With r2SCAN meta-GGA, we obtain for Rh2Fe3 in P4/mmm, #123 a free-carrier plasma frequency of 4.89 eV, a root mean square (RMS) electron velocity on the Fermi surface of 4.72 ×10⁵ m/s, a ρ0λ product of 15.4 ×10⁻¹⁶ Ω m², a minimum plasma energy ħω_p of 4.68 eV, a highest plasma frequency ωp in any direction of 5.00 eV and a resistivity–mean free path product along the best axis of 13.6 ×10⁻¹⁶ Ω m².

Calculations on Ti5Sr4BaO15 in P4/mmm, #123 with r2SCAN meta-GGA yield a dNN(Ti–O) of 1.94 Å, a dNN(Sr–O) of 2.74 Å and a dNN(Ba–O) of 2.78 Å.

With r2SCAN+rVV10, we obtain for Rb2SnI2Br4 in I4/mmm an energy above the ground-state hull of 13 meV per atom, a crystal binding energy relative to isolated atoms of 2.81 eV per atom, a ρ of 4.40 g cm⁻³ and a formation enthalpy with spin-orbit coupling of -1.253 eV per atom.

Calculations on Y2IrAuGa4 in Amm2 with r2SCAN meta-GGA yield a G-modulus of 56.3 GPa, a Young's modulus of 145 GPa, a Poisson's ratio σ of 0.28, a ρ of 9.46 g cm⁻³, a bulk modulus B of 109 GPa and a universal anisotropy factor AU of 0.75.

With r2SCAN+rVV10, we obtain for NdRbSiSe4 in P21/m, #11 a conduction-band effective mass along b of 0.53 mₑ, a conduction-band effective mass at 3° from the a axis of 0.80 mₑ and an electron effective mass me* at 3° from the (001) normal of 9.6 mₑ.

Calculations on C9H14BrN in P21, #4 with r2SCAN+rVV10 shifted to the HSE06 gap yield a b-axis refractive index at 589 nm of 1.66, a 589 nm refractive index along an indicatrix axis inclined at 22° to a of 1.73 and a n(589 nm) at 28° from c of 1.80.

Calculations on ThRaP2 in R-3m, #166 with HSE06 hybrid DFT yield a calculated E_gap of 0.84 eV.

Calculations on BiK9P4S16 in P21212, #18 with r2SCAN+rVV10 yield an effective mass of electrons along the crystallographic a axis of 7.2 mₑ and a conduction-band effective mass along b of 23 mₑ.

Calculations on Bi5Rh3Ba2 in Ibam, #72 with r2SCAN+rVV10 yield a Vzz(Ba) of 0.91 ×10²¹ V/m², a (Vxx − Vyy)/Vzz at the Ba site of 0.24, an absolute value of eQV_zz/h at the barium nucleus of 5.19 MHz and a max. NQR freq. (Ba) of 2.62 MHz.

Calculations on Pd9Zr2La in P4/mmm, #123 with r2SCAN meta-GGA yield an electronic DOS at the Fermi energy of 0.12 per eV per atom.

With r2SCAN meta-GGA, we obtain for Na2PbF6 in P42/mnm a hole effective mass mh* in the (001) plane of 7.7 mₑ and a hole eff. mass (c direction) of 9.6 mₑ.

Calculations on Pd4Ti2HfAs4 in Pm, #6 with r2SCAN meta-GGA yield an elastic constant C11 of 175 GPa, an elastic constant C12 of 106 GPa, an elastic constant C13 of 95.6 GPa, an elastic constant C22 of 196 GPa, an elastic constant C23 of 119 GPa and an elastic constant C33 of 247 GPa.

With r2SCAN+rVV10, we obtain for LaKSiSe4 in P21, #4 a calculated minimum direct band gap of 2.67 eV.

With r2SCAN meta-GGA, we obtain for Pt6MnY in P4/mmm, #123 an elastic constant C11 of 274 GPa, an elastic constant C12 of 166 GPa, an elastic constant C13 of 164 GPa, an elastic constant C33 of 280 GPa, an elastic constant C44 of 95.9 GPa and an elastic constant C66 of 91.5 GPa.

Calculations on InDy3C in Pm-3m, #221 with r2SCAN meta-GGA yield an absorptance averaged over the solar spectrum in the opaque limit of 54 %, a fraction of daylight transmitted by a 10-nm-thick film of 26 % and an interband ε2 averaged over 800–2500 nm of 17.

With r2SCAN meta-GGA, we obtain for GaCu2Ti3 in P4/mmm, #123 a free-carrier plasma energy without interband screening of 4.28 eV, a minimum Drude plasma frequency over polarization directions of 2.62 eV, a lowest plasmon energy of 14.89 eV, an absorptance averaged over the solar spectrum in the opaque limit of 43 %, a fraction of daylight transmitted by a 10-nm-thick film of 26 % and a width of the hyperbolic frequency range of 0.00 eV.

Calculations on Sm10S19 in P42/n, #86 with r2SCAN meta-GGA yield a NN S–S separation of 2.15 Å and a dNN(Sm–S) of 2.82 Å.

Calculations on C14H10Cl4Fe2N8 in P21/c, #14 with r2SCAN+rVV10 shifted to the HSE06 gap yield a refractive index n (λ → ∞) of 1.86, an electronic part of the relative permittivity (εel) of 3.47, an index of refraction at 589 nm of 1.92, an optical birefringence (λ → ∞) of 0.383, a Δn at 589 nm of 0.428 and a V-number of 16.

With r2SCAN+rVV10, we obtain for CrInS3 in Cmc21, #36 a cell volume per atom of 20.5 Å^3/atom.

Calculations on Ca5Ge3O11 in P-1 with r2SCAN meta-GGA yield a valence-band hole effective mass at an angle of 36° to the reciprocal axis a* of 2.0 mₑ and a hole effective mass mh* at 36° from [010] of 13 mₑ.

Calculations on Hf6AlN in R-3 with r2SCAN meta-GGA yield an Im ε_inter at ħω = 3 eV of 13 and an Im ε_inter at ħω = 5 eV of 6.9.

With r2SCAN meta-GGA, we obtain for Y2MgSnC in P4/mmm an yttrium 4d occupation number per atom of 2.0, a tin 5s occupation number per atom of 1.4, a band center ε_5s − EF of occupied Sn states of -7.47 eV, a tin 5p occupation number per atom of 3.4, a band center ε_5p − EF of occupied Sn states of -2.03 eV and a carbon 2p occupation number per atom of 3.7.

With r2SCAN meta-GGA, we obtain for Pr7Li8Ge10 in Cmmm, #65 an ε′(633 nm) of 8.3 and an imaginary dielectric function ε2(633 nm) of 18.

With r2SCAN meta-GGA, we obtain for CuNaF2 in R-3m, #166 an average Bader volume of Na of 7.5 Å3, an average Bader volume of Cu of 17.8 Å3 and an average Bader volume of F of 15.1 Å3.

With r2SCAN meta-GGA, we obtain for SnNi4As3 in Imm2, #44 an arsenic 4s occupation number per atom of 1.7, a band center ε_4s − EF of occupied As states of -11.78 eV, an arsenic 4p occupation number per atom of 3.7 and a band center ε_4p − EF of occupied As states of -4.34 eV.

Calculations on Ag5YTe4 in Immm, #71 with r2SCAN+rVV10 yield an energy offset between the first and second valence bands of 0.42 eV.

With r2SCAN meta-GGA, we obtain for Al5Pt3Sr2 in Ibam, #72 an Im ε_inter at ħω = 3 eV of 8.3 and an Im ε_inter at ħω = 5 eV of 7.8.

Calculations on Ga3Ir2La2 in C2/m, #12 with r2SCAN meta-GGA yield a Vzz(La) of -17.9 ×10²¹ V/m², a (Vxx − Vyy)/Vzz at the La site of 0.56, an absolute value of eQV_zz/h at the lanthanum nucleus of 89.0 MHz and a max. NQR freq. (La) of 18.4 MHz.

With r2SCAN+rVV10, we obtain for PtCoS4 in C2/m, #12 a 450 nm reflectance of 50 %, a 550 nm reflectance of 44 %, a 633 nm reflectance of 41 % and a 650 nm reflectance of 41 %.

With r2SCAN meta-GGA, we obtain for Zn2Ni2Ca3Sb4 in P-3m1, #164 a calculated band gap with SOC of 0.00 eV.

With r2SCAN meta-GGA, we obtain for Ag2Sr2TeSF2 in P4mm, #99 a sulfur 3p occupation number per atom of 5.2, a sulfur 3p band centre (filled states only, valence band top at zero) of -2.69 eV, a fluorine 2p occupation number per atom of 5.8 and a fluorine 2p band centre (filled states only, valence band top at zero) of -5.65 eV.

Calculations on AmLiRb2Br6 in Fm-3m, #225 with r2SCAN+rVV10 yield a m*_DOS (electrons) of 2.6 mₑ, a Nc at 300 K of 1.1e+20 cm^-3, a spacing of the two lowest conduction bands in the spin channel of the CBM of 3.47 eV, an E_CBM(opposite spin) − E_CBM of 2.66 eV, a hole effective mass of 3.2 mₑ and a valence-band density-of-states effective mass of 5.3 mₑ.